First-principles data

## La3BiO6 (C2/m, monoclinic), temperature: 300
r2SCAN results
κ_ph ∥ c (300 K, BTE, r2SCAN): 2.01 W/(m·K)

## ordered Mg0.5Zn0.5O (Pna2_1, orthorhombic), temperature: 300
r2SCAN results
κ_ph ∥ c (300 K, BTE, r2SCAN): 27.02 W/(m·K)
r2SCAN isotope effect P = (κ_pure − κ_nat)/κ_nat on the lattice thermal conductivity at 300 K: 5.52 %

## Cu3TaTe2Se2 (Cmm2, orthorhombic), temperature: 300
r2SCAN results
κ_ph ∥ c (300 K, BTE, r2SCAN): 4.03 W/(m·K)

## CaMgZnAs2 (P3m1, trigonal), temperature: 300
r²SCAN+rVV10 results
κ_ph ∥ c (300 K, BTE, r2SCAN): 3.74 W/(m·K)